HISS predicts that KRbLaYTeS₃ (Pm) has a theoretical band gap of 2.86 eV.
DFT-LDA predicts that MnCo₂Al (Fm3̄m) (remark: without LO-TO splitting) has a highest zone-center phonon of 366 cm⁻¹.
RPA@r²SCAN gives Rh₃Al (I4/mmm) a formation energy of -0.48 eV per atom.
SevenNet-0 (machine-learned potential) gives RhPdAg₄ (Pmmm) a bulk modulus of 105 GPa.
PET-OMat-S (machine-learned potential) gives Nb₂WTiC₄ (P3m1) (remark: without LO-TO splitting) a highest zone-center phonon of 697 cm⁻¹.
r²SCAN predicts that LaAuNiZn (R3m) has a density of states within about 0.2 eV of the Fermi level of 0.560 states/eV per atom, a mean Fermi velocity of 4.888 10⁵ m/s, a Drude plasma energy (mean over directions) of 4.754 eV, a Drude plasma energy (in the basal plane) of 5.208 eV, a Drude plasma energy (along c) of 3.681 eV and a resistivity times mean free path, ρλ (mean over directions) of 13.18 10⁻¹⁶ Ω m².
PET-MAD-S 1.6 (machine-learned potential) predicts that Ta₂NbSi (Ama2) (remark: doubtful: the cell and its end members may not have kept one structure) has an energy of mixing from Nb3Si and Ta3Si in the Pm-3n structure of 10.17 meV/atom.
GGA-PBEsol predicts that TiTaSb (I4/mmm) ([001]–[110] shear strain: +5.4%) has a density of states within about 0.2 eV of the Fermi level of 0.620 states/eV per atom, an energy relative to the unstrained cell of 5.455 meV/atom and a shear stress of 1.744 GPa.
r²SCAN predicts that WRuCoNi (Pmmm) has a lowest optical phonon at the zone centre (negative if imaginary) of 136.1 cm⁻¹.
HISS gives Mn₃Ga (Fm3̄m) a magnetic moment of 1.03 μB per atom. In experiments on Mn3Ga (cubic D0_3, Fm-3m), the saturation moment per atom is 0.133 μB (film, 300 K, on V-buffered MgO, possible atomic disorder).
r²SCAN+D3(BJ) predicts that TiPt₂S₃Se₃ (Cm) (-2.25% (001) biaxial strain, out-of-plane dimension fixed) has a theoretical smallest direct gap of 0.615 eV.
GGA-PBEsol predicts that In₃Al₂GaSb₆ (P31m) has a lowest optical phonon at the zone centre (negative if imaginary) of 33.22 cm⁻¹.